compound; symmetry; system; theory; remark; result
V2Ni13 intermetallic; P-1, #2; (100) surface, 8.5 Å film; HSE06; -; workfunction 4.50 eV
La2NiTiO6; R-3; (11-20) surface, 5.6 Å film; PBEsol; not the ground state; surface energy per unit area 1.02 J/m^2
(11-20) GaAl2BP4 surface; P3m1, #156; 3.7 Å film; HSE06; -; calculated minimum vertical band gap 2.084 eV
CdZn4SSe4; I-4m2; (100) surface, 8.0 Å film; HSE06; -; "average nearest-neighbor distance 2.406 angstrom; z_max − z_min of the slab's atomic positions 7.029 angstrom; shortest interatomic distance d_min 2.295 angstrom"
strontium calcium silicide Sr9CaSi6; C2/m, #12; neutral vacancy on the strontium sublattice (VSr) (site 1 of 3), 32-atom cell; HSE06; -; density of states within about 0.4 eV of the Fermi energy 0.487 states/eV per atom
lanthanum iridium germanide LaIrGe; P213, #198; (001) surface, 6.5 Å film; r2SCAN; -; density of states within about 0.2 eV of the Fermi energy 0.677 states/eV per atom
La5Ir2Zn5 intermetallic; C2/m, #12; (100) surface, 5.7 Å film; PBEsol; -; workfunction 2.69 eV
LaYRuCu intermetallic; -; slab model of the (110) surface, about 7 Å thick, with Ag for the outermost Cu; PBEsol; -; workfunction 3.35 eV
MgPtIn intermetallic; -; slab model of the (110) surface, about 11 Å thick, with Ga for the outermost In; PBEsol; -; "average nearest-neighbor distance 2.602 angstrom; thickness between the outermost atoms 8.685 angstrom; d_NN between a substituted site and the rest of the film 2.486 angstrom"
(110) Hf5CN4 surface; C2/m, #12; 12.1 Å film; LDA; -; workfunction 3.30 eV
Pt3Ge2Si2; P-1, #2; antimony at the germanium position (SbGe), 1 in 10; PBEsol; -; density of states within about 0.4 eV of the Fermi energy 0.300 states/eV per atom
Si8C7Ge; F-43m, #216; -; r2SCAN; -; a-axis lattice constant 9.032 angstrom
fergusonite LuNbO4; C2/c, #15; indium at the niobium position (InNb), 1 in 4; PBEsol; -; "net magnetic moment of the simulation cell (spin only) 2 μ_B; largest single-site spin moment (m_max) 0.428 μ_B"
(11-20) Sc2SbSe surface; P-6m2, #187; 3.9 Å film; PET-OMat-S (machine-learned potential); -; surface energy per unit area 0.53 J/m^2
Ba2SrMg intermetallic; P4mm, #99; (110) surface, 9.0 Å film; HSE06; -; density of states within about 0.2 eV of the Fermi energy 1.120 states/eV per atom
Au3CuSn4; P-3m1; neutral Au vacancy (site 2 of 4), 48-atom cell, from the pure elements; PBEsol; -; defect formation enthalpy ΔH_f 0.57 eV
TaRh6Pt5 intermetallic; Cmmm, #65; gold at the platinum position (AuPt) (site 2 of 3), 1 in 15; vdW-DF-C09; -; density of states within about 0.4 eV of the Fermi energy 1.163 states/eV per atom
BaMg6Sn2 intermetallic; P4/mmm, #123; neutral vacancy on the tin sublattice (VSn), 36-atom cell; rev-vdW-DF2; -; density of states within about 0.4 eV of the Fermi energy 0.368 states/eV per atom
tantalum niobium molybdenum phosphide TaNbMoP3; Cm, #8; (010) surface, 8.2 Å film; HSE03+SOC; doubtful: it includes the strain energy of another functional's geometry; surface energy per unit area 2.65 J/m^2
copper indium oxide Cu2InO4; I41/a, #88; neutral indium-on-copper antisite (InCu), 28-atom cell; HSE12s; -; "net magnetic moment of the simulation cell (spin only) 4 μ_B; largest single-site spin moment (m_max) 0.769 μ_B"
braggite PdPt3S4; -; selenium at the sulfur position (SeS), 1 in 16; HSE06; doubtful: it includes the strain energy of another functional's geometry; substitution energy E_sub 0.25 eV
Sr3Ga3N5; P-1; neutral Ga vacancy (site 1 of 3), 44-atom cell, from the pure elements; HSE06; -; defect formation enthalpy ΔH_f 5.70 eV
strontium copper germanide Sr3Cu2Ge3; Cmcm, #63; -; PBEsol; without LO-TO splitting; maximum zone-center phonon frequency (no LO-TO splitting) 237 1/cm
WNi6Cu5; Cmmm; -; SevenNet-l3i5 (machine-learned potential); -; average volume per atom 11.7 Å3/atom
Mg4RhAu2Ag intermetallic; R-3m, #166; -; r2SCAN; -; density of states within about 0.4 eV of the Fermi energy 0.311 states/eV per atom
RuNiGaAl intermetallic; Pmmm, #47; neutral vacancy on the gallium sublattice (VGa), 32-atom cell; r2SCAN; -; density of states within about 0.4 eV of the Fermi energy 0.247 states/eV per atom
Cd2HgSSe2; I-4m2, #119; -; r2SCAN; -; calculated minimum vertical band gap 0.488 eV
(100) CaBe2Ge2-type TbIr2Si2 surface; -; 6.1 Å film; optPBE-vdW; doubtful: it includes the strain energy of another functional's geometry; surface energy per unit area 1.71 J/m^2
hafnium germanide HfGe2; P6222, #180; (0001) surface, 7.0 Å film; PET-OMAD-S (machine-learned potential); -; surface energy per unit area 1.64 J/m^2
Pt4Cu5 intermetallic; I4/mmm, #139; (100) surface, 3.9 Å film; PET-OMat-S (machine-learned potential); -; surface energy per unit area 1.88 J/m^2
hafnium zirconium titanium nitride HfZr2Ti2N5; Immm, #71; neutral vacancy on the zirconium sublattice (VZr), 50-atom cell; AM05; -; density of states within about 0.4 eV of the Fermi energy 0.362 states/eV per atom
PdNi3 intermetallic; R-3m, #166; (11-20) surface, 3.9 Å film; LDA; -; net spin moment 0.65 Bohr magnetons per atom